According to HSE06 (partly with r²SCAN force constants) + T-matrix and Boltzmann transport, the point defect Cr_{Si} in 4H-silicon carbide (4H polytype, 1×10²⁰ cm⁻³ neutral defects on hexagonal Si sites, 2 unpaired electrons each) (remark: the same calculation in r2SCAN missed its lab check; leaves out scattering by the defect's spin or reorientation; from a small supercell, whose images affect the defect strongly) has a κ_lat perpendicular to c at 300 K of 276 W m⁻¹ K⁻¹ and a lattice contribution to the thermal conductivity in the c direction at 300 K of 242 W m⁻¹ K⁻¹.
At the ωB97M-V//ωB97X-D3(BJ) level, the gas-phase dissociative ionization e⁻ + ZrCp(NMe2)3 → Zr(NMe2)3 + Cp⁺ + 2 e⁻ (remark: not checked against measurements) shows a thermochemical threshold Eth(0 K) of 12.51 eV.